Calculated properties

a-Al2O3 with an OH site density of 7.2 sites/nm², reaction Ru(C6H6)(chd) → Ru(C6H6)* + chd (with further changes of bonds; Ru(C6H6)(chd) = (benzene)(1,3-cyclohexadiene)ruthenium), 1.11 nm² supercell / rev-vdW-DF2//r2SCAN+rVV10 (remark: r2SCAN+rVV10 missed its lab check on barriers; a lower path may exist; crowded by its periodic images; one patch of a glass that a learned potential made; other bonds change too; the slab has a lower form) / transition-state energy referenced to the reactants at infinite separation: 1.24 eV
bond-switching model of amorphous SiO2 at normal density, reaction Si-O + NH3 → Si-NH2 + H-O of one molecule with one Si-O bond, local geometry of one site selected for a low transition state: Si–O 1.63 Å, Si–O–Si 131°, 4 O nearest neighbours at the attacked Si, 2 Si at the leaving O / rev-vdW-DF2 on r2SCAN+rVV10 geometries (remark: barely checked against measurements; the glass is a bond-switching model; probably about 0.2 eV too low, to judge by coupled cluster on molecules) / energy of the transition state with respect to the separated reactants (free molecule and glass): 0.42 eV / barrier to reaction from the molecule's energetically most favourable state beside the bond: 0.95 eV
Si(100)-(2×1), with one H on each dimer atom, reaction Si-H* + Mo(NMe2)4 → Si-NMe2* + MoH(NMe2)3 (Mo(NMe2)4 = tetrakis(dimethylamido)molybdenum), 1.18 nm² cell / r2SCAN+rVV10 (remark: this method missed its lab check on barriers; from a constrained structure, not a true saddle) / transition-state energy referenced to the reactants at infinite separation: 0.27 eV
fluorosilicate glass (SiOF) with 7% F (modelled as Si36F8O68), reaction Si-O + NH3 → Si-NH2 + H-O of one molecule with one Si-O bond, at one 1.63 Å bond picked for a low transition state and for a low product, with the attacked Si bonded to 4 O, and the leaving O to 2 Si at an angle of 123° to the bond / PBE0-D3(BJ) on r2SCAN+rVV10 geometries (remark: barely checked against measurements; the glass is a bond-switching model; probably about 0.2 eV too low, to judge by coupled cluster on molecules) / energy of the transition state with respect to the separated reactants (free molecule and glass): 0.39 eV
bare W(110), reaction Si(nBu)(OH)3 → Si(nBu)(OH)2* + OH* (Si(nBu)(OH)3 = butyltrihydroxysilane), 1.13 nm² cell / r2SCAN+rVV10 (remark: this method missed its lab check on barriers) / transition-state energy referenced to the reactants at infinite separation: -2.02 eV
a-TiO2 with an OH site density of 4.1 sites/nm², reaction O-H* + HfCl4 → O-HfCl3* + HCl at a full inhibitor layer of ethanol (bound by EtOH + OH* → C2H5O* + H2O; 4.1 per nm²), less one molecule per cell,, 1.46 nm² supercell / optB88-vdW//r2SCAN+rVV10 (remark: not checked against measurements; from a constrained structure, not a true saddle; one patch of a glass that a learned potential made; the products lie above the transition state) / transition-state energy referenced to the reactants at infinite separation: -1.21 eV / transition-state destabilization by the inhibitor (positive if raised), inhibited minus uninhibited surface at their respective best sites: 0.17 eV
a-Si3N4 surface bearing 4.3 NH2 groups and 4.3 NH groups per nm², reaction [C5H7O2]* + Ru(dmpd)2 → dmpd* + [C5H7O2]Ru(dmpd) (Ru(dmpd)2 = bis(2,4-dimethylpentadienyl)ruthenium) at a full inhibitor layer of acetylacetone (enol) (bound by Hacac + NH2* → C5H7O2* + NH3; 3.4 per nm²), 1.16 nm² supercell / ωB97M-V//r2SCAN+rVV10 (remark: not checked against measurements; from a constrained structure, not a true saddle; its edge-sharing tetrahedra may be unusually reactive; one patch of a glass that a learned potential made; the slab has a lower form) / transition-state energy referenced to the reactants at infinite separation: 7.14 eV / activation barrier from the adsorbed state: 7.94 eV
bare Ru(0001), reaction HfCl4 → HfCl3* + Cl* at a full inhibitor layer of diethyl sulfide (bound by Et2S → C2H5S* + C2H5*; 2.5 per nm²), 1.57 nm² cell / rev-vdW-DF2//r2SCAN+rVV10 (remark: not checked against measurements; the inhibitors move aside, over an unknown barrier) / transition-state energy referenced to the reactants at infinite separation: -0.63 eV / activation barrier from the adsorbed state: 0.76 eV / transition-state destabilization by the inhibitor (positive if raised), inhibited minus uninhibited surface at their respective best sites: 1.69 eV / reaction energy from the separated reactants to the adsorbed products: -0.69 eV
Mo (110), bare, reaction MoCl5 → MoCl5* (between the inhibitors) at a full inhibitor layer of 1-hexyne (bound by BuCCH → C6H9* + ½ H2; 5.9 per nm²), less one molecule per cell,, 1.54 nm² supercell / optB88-vdW//r2SCAN+rVV10 (remark: not checked against measurements; the top may be a constrained point on the way into the layer) / transition-state energy referenced to the reactants at infinite separation: -0.66 eV
amorphous phase of Si4O5N2, reaction Si-O + HF → Si-F + H-O of one molecule with one Si-O bond, for one representative 1.62 Å Si–O bond, attacked Si coordinated by 4 O, leaving O by 2 Si, Si–O–Si angle 131° / rev-vdW-DF2 on r2SCAN+rVV10 geometries (remark: barely checked against measurements; a learned potential made the glass; probably about 0.2 eV too low, to judge by coupled cluster on molecules) / energy of the transition state with respect to the separated reactants (free molecule and glass): 0.97 eV / barrier to reaction from the molecule's energetically most favourable state beside the bond: 1.42 eV
Co (0001), bare, reaction [C6H17N2Si]* + Hf(NMe2)4 → NMe2* + [C6H17N2Si]Hf(NMe2)3* (Hf(NMe2)4 = tetrakis(dimethylamido)hafnium) at a full inhibitor layer of bis(dimethylamino)dimethylsilane (bound by SiMe2(NMe2)2 → SiC6H17N2* + ½ H2; 0.7 per nm²), 1.47 nm² supercell / rev-vdW-DF2//r2SCAN+rVV10 (remark: not checked against measurements; from a constrained structure, not a true saddle) / transition-state energy referenced to the reactants at infinite separation: 1.06 eV / activation barrier from the adsorbed state: 2.68 eV
a-HfO2 with an OH site density of 6.7 sites/nm², reaction [C2H3O2]* + Ru(tmm)(CO)3 → [C2H3O2]Ru(tmm)(CO)2* + CO (Ru(tmm)(CO)3 = tricarbonyl(trimethylenemethane)ruthenium) at a full inhibitor layer of acetic acid (bound by AcOH + OH* → C2H3O2* + H2O; 6.7 per nm²), 1.19 nm² supercell / r2SCAN+rVV10 (remark: not checked against measurements; an unconfirmed saddle; one patch of a glass that a learned potential made) / transition-state energy referenced to the reactants at infinite separation: 1.29 eV / activation barrier from the adsorbed state: 1.93 eV
amorphous hydrogenated silicon carbonitride (a-SiCN:H) containing 39 at.% hydrogen (Si36N22C28H54 model), reaction Si-N + H2S → Si-SH + H-N of one molecule with one Si-N bond, for cleavage of one 1.79 Å bond chosen for its low final-state energy, with attack on Si bound to 4 N and the leaving N bridging 3 Si at 112° and 127° to the cleaved bond / r2SCAN+rVV10 (remark: barely checked against measurements; the glass is a bond-switching model; probably about 0.2 eV too low, to judge by coupled cluster on molecules) / energy of the transition state with respect to the separated reactants (free molecule and glass): 3.99 eV / barrier to reaction from the molecule's energetically most favourable state beside the bond: 4.42 eV
TiN(100) (clean surface), reaction [C2H5O]* + RuCp2 → C5H5* + [C2H5O]Ru(C5H5) (RuCp2 = bis(cyclopentadienyl)ruthenium) at a full inhibitor layer of ethanol (bound by EtOH → C2H5O* + ½ H2; 6.7 per nm²), less one molecule per cell,, 1.78 nm² supercell / rev-vdW-DF2//r2SCAN+rVV10 (remark: not checked against measurements; a lower path may exist; from a constrained structure, not a true saddle) / transition-state energy referenced to the reactants at infinite separation: 4.24 eV
a-Ta2O5 with an OH site density of 4.7 sites/nm², reaction MoCl5 → MoCl4* + Cl* at a full inhibitor layer of (dimethylamino)trimethylsilane (bound by SiMe3(NMe2) + H* → SiC3H9* + C2H7N; 3.9 per nm²), less one molecule per cell,, 1.27 nm² supercell / rev-vdW-DF2//r2SCAN+rVV10 (remark: not checked against measurements; a higher saddle may lie on the way; an unconfirmed saddle; one patch of a glass that a learned potential made; the slab has a lower form) / transition-state energy referenced to the reactants at infinite separation: 0.30 eV / activation barrier from the adsorbed state: 0.74 eV
amorphous ZrSiO4, reaction Zr-O + H2O → Zr-OH + H-O of one molecule with one Zr-O bond, at one 2.12 Å bond picked as typical, with the attacked Zr bonded to 7 O, and the leaving O to 3 Zr at angles of 109° and 132° to the bond / rev-vdW-DF2 on r2SCAN+rVV10 geometries (remark: barely checked against measurements; a learned potential made the glass; other bonds change too; probably about 0.2 eV too low, to judge by coupled cluster on molecules; the search is unsure in glasses with a metal; the attacked bond doesn't fully break; includes a lasting rearrangement of the glass) / energy of the transition state with respect to the separated reactants (free molecule and glass): 1.05 eV
amorphous Si28B6P4O75 (BPSG, 3 B : 2 P : 14 Si), reaction Si-O + H2O → Si-OH + H-O of one molecule with one Si-O bond, for one representative 1.62 Å Si–O bond, attacked Si coordinated by 4 O, leaving O by 2 Si, Si–O–Si angle 143° / rev-vdW-DF2 on r2SCAN+rVV10 geometries (remark: barely checked against measurements; the glass is a bond-switching model; probably about 0.2 eV too low, to judge by coupled cluster on molecules) / energy of the transition state with respect to the separated reactants (free molecule and glass): 1.37 eV / barrier to reaction from the molecule's energetically most favourable state beside the bond: 1.56 eV
native oxide of molybdenum, modeled as amorphous MoO3 with 4.1 OH per nm², reaction [C2H3O2]* + Hf(NMe2)4 → NMe2* + [C2H3O2]Hf(NMe2)3* (Hf(NMe2)4 = tetrakis(dimethylamido)hafnium) at a full inhibitor layer of acetic acid (bound by AcOH + OH* → C2H3O2* + H2O; 4.1 per nm²), less one molecule per cell,, 1.46 nm² supercell / rev-vdW-DF2//r2SCAN+rVV10 (remark: not checked against measurements; a structure isn't fully relaxed; from a constrained structure, not a true saddle; one patch of a glass that a learned potential made; the reference layer relaxed to a lower form) / transition-state energy referenced to the reactants at infinite separation: -1.12 eV
organosilicate glass (SiCOH) in porous form (methyl:Si = 2:3, cell formula Si27C18O45H54), reaction Si-CH3 + H2 → Si-H + CH4 of one molecule with one Si-CH3 bond, one bond selected for low ETS, r = 1.84 Å, θ(Si–C–X) = 110°/111°/111°, nearest neighbors of attacked Si: 3 O and 1 C, of leaving C: 3 H and 1 Si / PBE0-D3(BJ) on r2SCAN+rVV10 geometries (remark: barely checked against measurements; the glass is a bond-switching model; other bonds change too; probably about 0.2 eV too low, to judge by coupled cluster on molecules) / energy of the transition state with respect to the separated reactants (free molecule and glass): 2.93 eV / barrier to reaction from the molecule's energetically most favourable state beside the bond: 3.01 eV
P2O5-SiO2 glass with an atomic ratio Si:P of 8:1 (model composition Si32P4O74), reaction P-O + HCl → P-Cl + H-O of one molecule with one P-O bond, local geometry of one site selected for a low transition state: P–O 1.6 Å, P–O–P 133°, 4 O nearest neighbours at the attacked P, 2 P at the leaving O / r2SCAN on r2SCAN+rVV10 geometries (remark: barely checked against measurements; the glass is a bond-switching model; other bonds change too; probably about 0.2 eV too low, to judge by coupled cluster on molecules; the highest of 2 saddles; a higher saddle may lie on the way) / energy of the transition state with respect to the separated reactants (free molecule and glass): 1.52 eV / barrier to reaction from the molecule's energetically most favourable state beside the bond: 1.55 eV
Cu (111), bare, reaction Ru(dmbd)(CO)3 → Ru(dmbd)(CO)2* + CO* (Ru(dmbd)(CO)3 = tricarbonyl(2,3-dimethylbutadiene)ruthenium) at a full inhibitor layer of 3-hexyne (bound by hexyne → C6H9* + ½ H2; 2.7 per nm²), 1.48 nm² supercell / rev-vdW-DF2//r2SCAN+rVV10 (remark: not checked against measurements) / transition-state energy referenced to the reactants at infinite separation: 1.35 eV / activation barrier from the adsorbed state: 1.88 eV / reaction energy from the separated reactants to the adsorbed products: 0.42 eV
Si32C16O48H32 model of organosilicate glass (SiCOH) in which one bridge in four is CH2, reaction Si-C + H2O → Si-OH + H-C of one molecule with one Si-C bond, attack at the Si of one SiO3C1 unit, 1.86 Å bond taken as typical, leaving C attached to 2 H and 2 Si at 106°, 109° and 117° to this bond / PBE0-D3(BJ) on r2SCAN+rVV10 geometries (remark: barely checked against measurements; the glass is a bond-switching model; probably about 0.2 eV too low, to judge by coupled cluster on molecules) / energy of the transition state with respect to the separated reactants (free molecule and glass): 1.99 eV / barrier to reaction from the molecule's energetically most favourable state beside the bond: 2.37 eV
model Ru native oxide: disordered RuO2 overlayer on Ru(0001), 3.8 OH per nm², reaction O-H* + SiMe2(NMe2)2 → O-SiMe2(NMe2)* + HNMe2 (SiMe2(NMe2)2 = bis(dimethylamino)dimethylsilane), 1.57 nm² supercell / RPBE//r2SCAN+rVV10 (remark: r2SCAN+rVV10 missed its lab check on barriers; a higher saddle may lie on the way; its electronic state is in doubt; one patch of a glass that a learned potential made) / transition-state energy referenced to the reactants at infinite separation: 1.52 eV
hydroxylated (-111) surface of monoclinic ZrO2, with 4.5 bridging OH groups per nm², reaction SiMe2(NMe2)2 → SiMe2(NMe2)* + NMe2* (SiMe2(NMe2)2 = bis(dimethylamino)dimethylsilane), 1.33 nm² supercell / rev-vdW-DF2//r2SCAN+rVV10 (remark: r2SCAN+rVV10 missed its lab check on barriers; a lower path may exist) / transition-state energy referenced to the reactants at infinite separation: 0.39 eV